DFT results

low quartz (silica), sulfur at the oxygen position paired with tin at the silicon position, total magnetic moment 1 μB for q = +1 and 0 μB for q = 0; HISS (remark: such barriers missed their lab check, and real ones can be far lower); classical capture barrier from the configuration-coordinate curves (hole capture at charge 0): 0.20 eV; Marcus capture barrier (hole capture at charge 0): 0.12 eV
Int-1 on the aqueous F⁻ pathway breaking the Si-N bond of the cluster Si(NH$_2$)$_3$-NH$_2$ (model of silicon nitride), 6 further explicit waters, etchant at 1 mol/L, associative path; at this point: adduct; ωB97M-V/SMD//B3LYP-D4; Si-N Wiberg bond order (bond to the leaving group): 0.63; intrinsic atomic orbital charge on the central Si: 1.72 e; intrinsic atomic orbital charge on the leaving N: -1.00 e; Si-F Wiberg bond order (new bond): 0.35